With TPSS, we obtain for Zr4B2TeSe in P-6m2 a ΔH_f of -1.02 eV atom⁻¹.